| crystal | symmetry | functional | result |
|---|---|---|---|
| perovskite CrO3Tl | - | r²SCAN+U | total magnetic moment per atom 0.00 μB per atom |
| Sc3AsTe3 | I4132 | r²SCAN+rVV10 | G-modulus 36 GPa; Young modulus 89 GPa |